First-principles data

We ran RPBE on N2 adsorbate on the clean (0001) surface of ruthenium (molecular adsorbate, areal density 0.99 nm⁻²) (remark: the same calculation in r2SCAN+rVV10 missed its lab check) and found that its adsorption energy (negative if bound) is -0.34 eV.
We ran optB88-vdW//r2SCAN+rVV10 on the reaction Si-H* + HfCp2Cl2 → Si-Hf(C5H5)Cl2* + CpH (HfCp2Cl2 = dichlorobis(cyclopentadienyl)hafnium) on 2×1-reconstructed Si(100) with both atoms of each dimer terminated by one H apiece (lateral cell area: 1.18 nm²) (remark: not checked against measurements) and found that its ΔE, separated reactants → adsorbed products is 0.57 eV, its ΔE_rxn (separated reactants → separated products) is 0.70 eV and its by-product desorption energy is 0.13 eV.
We ran DD-r2SCAN on Os at the Hf position in monoclinic HfO2 (total spin moment of 1 μB in the -3 charge state and 0 μB in the -4 charge state, with a metastable structure in the -3 charge state) (remark: one charge is never the lowest (negative U); such values missed their lab check) and found that its relaxation energy in charge state -3, from the equilibrium geometry of charge state -4 is 0.98 eV, its Huang–Rhys factor in charge state -3, starting from the geometry of charge state -4 is 25, its accepting-mode phonon energy ħΩ for charge state -3, along the -3/-4 configuration coordinate is 32 meV, its relaxation energy in charge state -4, from the equilibrium geometry of charge state -3 is 0.98 eV, its Huang–Rhys factor in charge state -4, starting from the geometry of charge state -3 is 24 and its accepting-mode phonon energy ħΩ for charge state -4, along the -3/-4 configuration coordinate is 34 meV.
When a C atom (in a molecule with no bond to the surface; bonded to 2 H, N and C; one of 4 alike) of intact adsorbed SiH2(NEt2)2 on (101)-oriented α-cristobalite SiO2 with a single-silanol surface concentration of 4.9 × 10¹⁴ cm⁻² (coverage = 0.61/nm2) is calculated with r2SCAN ΔSCF on r2SCAN+rVV10 geometries (remark: not checked against measurements), the core-level C 1s binding-energy shift (relative to C bonded to 2 H, N and C in gaseous SiH2(NEt2)2) is 0.46 eV, the initial-state part of the C 1s shift (relative to C bonded to 2 H, N and C in gaseous SiH2(NEt2)2) is 1.02 eV and the final-state (screening) part of the C 1s shift (relative to C bonded to 2 H, N and C in gaseous SiH2(NEt2)2) is -0.56 eV.